First-principles data

Task: estimate the PBEsol result for InAl5Sb6 (C222).
Answer: transverse speed of sound in a polycrystal 2.457 km/s and elastic Debye temperature 261.8 K

Q: What does PBEsol give for Rb3AgI2 (Immm)?
A: The transverse speed of sound in a polycrystal is 1.141 km/s and the elastic Debye temperature is 104.5 K.

Task: estimate the PBEsol result for Pd4Pt4Ag (I4/mmm).
Answer: transverse speed of sound in a polycrystal 2.109 km/s and elastic Debye temperature 287.0 K

Q: What does HISS give for GaSc2Al2N5 (C2)?
A: The transverse speed of sound in a polycrystal is 4.475 km/s and the elastic Debye temperature is 652.2 K.

Q: What does HSE06 give for Pb2WO5 (C2/c)?
A: The transverse speed of sound in a polycrystal is 1.886 km/s and the elastic Debye temperature is 253.9 K.

Q: What does PET-MAD-S 1.6 (machine-learned potential) give for Ca2Ge2Te3Se (Pm)?
A: The transverse speed of sound in a polycrystal is 2.352 km/s and the elastic Debye temperature is 251.3 K.

Task: estimate the PBEsol result for LaInSe2 (Pmn21).
Answer: transverse speed of sound in a polycrystal 2.184 km/s and elastic Debye temperature 244.8 K

Task: estimate the PBEsol result for Cd2SnSeS3 (Cm).
Answer: transverse speed of sound in a polycrystal 1.678 km/s and elastic Debye temperature 187.0 K

Q: What does PBEsol give for LaRhBiO6 (P312)?
A: The transverse speed of sound in a polycrystal is 2.581 km/s and the elastic Debye temperature is 355.3 K.

Q: What does SOGGA11 give for SrSiF (R-3m) (remark: doubtful: it relaxed to a cell whose proportions differ from the given one's by over 8%)?
A: The transverse speed of sound in a polycrystal is 2.689 km/s and the elastic Debye temperature is 309.4 K.

Task: estimate the PBEsol result for Mn2Ga2Ge (P-3m1).
Answer: transverse speed of sound in a polycrystal 2.869 km/s and elastic Debye temperature 391.7 K

Q: What does PBEsol give for ScAl2F9 (P-3m1)?
A: The transverse speed of sound in a polycrystal is 4.633 km/s and the elastic Debye temperature is 650.7 K.

Task: estimate the PBEsol result for Na2YSbSe4 (P2/m).
Answer: transverse speed of sound in a polycrystal 2.275 km/s and elastic Debye temperature 256.5 K

Q: What does r2SCAN give for Ta3Au (Cmmm)?
A: The transverse speed of sound in a polycrystal is 1.835 km/s and the elastic Debye temperature is 236.1 K.

Q: What does PET-MAD-S 1.6 (machine-learned potential) give for Ir2Bi2SeS (P21)?
A: The transverse speed of sound in a polycrystal is 2.509 km/s and the elastic Debye temperature is 302.7 K.

Q: What does MACE-MPA-0 (machine-learned potential) give for Mg2ZnSSeTe (C2)?
A: The transverse speed of sound in a polycrystal is 2.255 km/s and the elastic Debye temperature is 251.2 K.

Q: What does MACE-MPA-0 (machine-learned potential) give for Ba2Mg2AlGa5 (C222)?
A: The transverse speed of sound in a polycrystal is 2.399 km/s and the elastic Debye temperature is 273.0 K.

Q: What does PBEsol give for Al2Ga2TiO8 (C2/m)?
A: The transverse speed of sound in a polycrystal is 4.330 km/s and the elastic Debye temperature is 650.9 K.

Q: What does HSE06 give for CsRbIn2O2 (Cm)?
A: The transverse speed of sound in a polycrystal is 1.604 km/s and the elastic Debye temperature is 176.6 K.

Task: estimate the PBEsol result for BaPtH4 (Immm).
Answer: transverse speed of sound in a polycrystal 1.471 km/s and elastic Debye temperature 205.7 K

Task: estimate the PBEsol result for MnNi4Ga3 (R-3m).
Answer: transverse speed of sound in a polycrystal 2.350 km/s and elastic Debye temperature 346.9 K

Q: What does Stillinger-Weber (force field) give for CdHg4SeS2Te2 (Cm)?
A: The transverse speed of sound in a polycrystal is 1.577 km/s and the elastic Debye temperature is 171.9 K.

Task: estimate the PBEsol result for TaV2Mn (Immm).
Answer: transverse speed of sound in a polycrystal 2.764 km/s and elastic Debye temperature 388.9 K

Q: What does PET-OMat-S (machine-learned potential) give for Zr8Sn3Ge (I4mm)?
A: The transverse speed of sound in a polycrystal is 2.138 km/s and the elastic Debye temperature is 254.1 K.